DFT results

harmonic transition-state theory on optB88-vdW//rev-vdW-DF2 gives the reaction Mo((CH3)3CN)* → Mo(CH3C(CH2)(CH3)N)* + H* on Mo(110) (remark: the same calculation in rev-vdW-DF2 missed its lab check on barriers; a bond is so stretched that an adsorbate may be little more than its pieces; a ligand is bound by another atom than usual; the barrier may be too low, as DFT didn't follow the whole path) a log10 of the forward rate coefficient in s⁻¹ at 200 °C of 5.0, a log10 of the forward rate coefficient in s⁻¹ at 300 °C of 6.3 and a log10 of the forward rate coefficient in s⁻¹ at 400 °C of 7.3.

harmonic transition-state theory on rev-vdW-DF2 gives SiH2N(CH3)2(a) → SiHN(CH3)2(a) + H(a) on CoSi(100)-Co/Si (remark: this method missed its lab check on barriers) a log10 of the forward rate coefficient in s⁻¹ at 200 °C of 9.6, a log10 of the forward rate coefficient in s⁻¹ at 300 °C of 10.3, a log10 of the forward rate coefficient in s⁻¹ at 400 °C of 10.8 and a 300 °C reverse rate constant per site at unit coverages, log10(k/s⁻¹) of 12.6.

harmonic transition-state theory on optB88-vdW//rev-vdW-DF2 predicts that the reaction SiBr2* → SiBr* + Br* on Si-terminated hexagonal MoSi2(10-11) (remark: the same calculation in rev-vdW-DF2 missed its lab check on barriers) has a log10 of the forward rate coefficient in s⁻¹ at 200 °C of 9.6, a log10 of the forward rate coefficient in s⁻¹ at 300 °C of 10.1, a log10 of the forward rate coefficient in s⁻¹ at 400 °C of 10.4 and a log10 of the reactive sticking coefficient at 300 °C of 0.0.

harmonic transition-state theory on rev-vdW-DF2 predicts that the reaction Cu(CH3)* + H* → Cu* + CH4* on Al-terminated θ-CuAl2(001) (remark: this method missed its lab check on barriers; the saddle is only one stage's, and another may be higher; a lower minimum lies just before the saddle; DFT didn't follow the whole path) has a log₁₀(k_1/s⁻¹), forward step, per site with θ = 1 for each adsorbed reactant, T = 200 °C of 4.8, a log₁₀(k_1/s⁻¹), forward step, per site with θ = 1 for each adsorbed reactant, T = 300 °C of 6.1 and a log₁₀(k_1/s⁻¹), forward step, per site with θ = 1 for each adsorbed reactant, T = 400 °C of 7.1.

harmonic transition-state theory on r²SCAN+rVV10//rev-vdW-DF2 gives the reaction CCHC(C)CHO* + O* → CCHC(C)CO* + OH* on Ru(10-11) (remark: the same calculation in rev-vdW-DF2 missed its lab check on barriers) a log₁₀(k_1/s⁻¹), forward step, per site with θ = 1 for each adsorbed reactant, T = 200 °C of -3.5, a log₁₀(k_1/s⁻¹), forward step, per site with θ = 1 for each adsorbed reactant, T = 300 °C of -0.7, a log₁₀(k_1/s⁻¹), forward step, per site with θ = 1 for each adsorbed reactant, T = 400 °C of 1.3 and a 300 °C reverse rate constant per site at unit coverages, log10(k/s⁻¹) of 3.8.

harmonic transition-state theory on rev-vdW-DF2 predicts that the surface reaction Ir(acac)2(ads) → Ir(CH3C(O)CC(CH3)O)(acac)(ads) + H(ads) on Ir(211) (acac: acetylacetonate) (remark: this method missed its lab check on barriers) has a log10 of the forward rate coefficient in s⁻¹ at 200 °C of 6.8, a log10 of the forward rate coefficient in s⁻¹ at 300 °C of 8.0, a log10 of the forward rate coefficient in s⁻¹ at 400 °C of 8.9 and a 300 °C reverse rate constant per site at unit coverages, log10(k/s⁻¹) of 1.0.

harmonic transition-state theory on optB88-vdW//rev-vdW-DF2 gives the elementary step Al(CH3)2Cl* + TiI4* → Al(CH3)2ClI* + TiI3* on Al-terminated Al3Ti(110) (remark: the same calculation in rev-vdW-DF2 missed its lab check on barriers; an adsorbate has partly split; close to its periodic image, so may depend on the cell's size; only an estimate, as no saddle converged) a log₁₀(k_1/s⁻¹), forward step, per site with θ = 1 for each adsorbed reactant, T = 200 °C of 9.6, a log₁₀(k_1/s⁻¹), forward step, per site with θ = 1 for each adsorbed reactant, T = 300 °C of 10.0 and a log₁₀(k_1/s⁻¹), forward step, per site with θ = 1 for each adsorbed reactant, T = 400 °C of 10.3.

harmonic transition-state theory on rev-vdW-DF2 predicts that the dissociation of SiI2OC(CH3)(CHC(CH3)(O))* into acac* and SiI2* on Si-terminated PtSi(011) (b < a < c setting) (acac: acetylacetonate) (remark: this method missed its lab check on barriers; a much lower path may exist) has a log10 of the forward rate coefficient in s⁻¹ at 200 °C of -2.8, a log10 of the forward rate coefficient in s⁻¹ at 300 °C of 0.2, a log10 of the forward rate coefficient in s⁻¹ at 400 °C of 2.3 and a 300 °C reverse rate constant per site at unit coverages, log10(k/s⁻¹) of 4.8.

harmonic transition-state theory on RPBE//rev-vdW-DF2 predicts that the reaction Rh(C2H4)2(Cp)* → Rh(C2H4)(Cp)* + C2H4* on Rh(111) precovered with 10.2 O per nm² (slab area 1.57 × 10⁻¹⁴ cm² per cell) (remark: includes a transfer of charge that depends on the cell, and is probably overstated; may be too fast, as any rise to the separated fragments isn't counted; the reactant is unbound in this method, so this means little) has a log10 of the forward rate coefficient in s⁻¹ at 200 °C of 8.6, a log10 of the forward rate coefficient in s⁻¹ at 300 °C of 9.5 and a log10 of the forward rate coefficient in s⁻¹ at 400 °C of 10.1.

harmonic transition-state theory on rev-vdW-DF2 gives W(CH3)Br* dissociation to W(CH3)* + Br* at the (110) surface of tungsten (remark: this method missed its lab check on barriers) a log10 of the forward rate coefficient in s⁻¹ at 200 °C of 7.6, a log10 of the forward rate coefficient in s⁻¹ at 300 °C of 8.5, a log10 of the forward rate coefficient in s⁻¹ at 400 °C of 9.1 and a 300 °C reverse rate constant per site at unit coverages, log10(k/s⁻¹) of 10.0.

harmonic transition-state theory on rev-vdW-DF2 predicts that the reaction CH3Cl* → CH3* + Cl* on Al/Rh-terminated RhAl(110) (remark: this method missed its lab check on barriers) has a log10 of the forward rate coefficient in s⁻¹ at 200 °C of 6.1, a log10 of the forward rate coefficient in s⁻¹ at 300 °C of 7.4, a log10 of the forward rate coefficient in s⁻¹ at 400 °C of 8.4, a 300 °C reverse rate constant per site at unit coverages, log10(k/s⁻¹) of -2.1 and a log10 of the reactive sticking coefficient at 300 °C of -3.9.

harmonic transition-state theory on optB88-vdW//rev-vdW-DF2 predicts that the reaction SiF3* → SiF2* + F* on Si-terminated MnP-type RhSi(011) (axes b < a < c) (remark: the same calculation in rev-vdW-DF2 missed its lab check on barriers) has a log10 of the forward rate coefficient in s⁻¹ at 200 °C of 10.7, a log10 of the forward rate coefficient in s⁻¹ at 300 °C of 11.0, a log10 of the forward rate coefficient in s⁻¹ at 400 °C of 11.2 and a 300 °C reverse rate constant per site at unit coverages, log10(k/s⁻¹) of 8.0.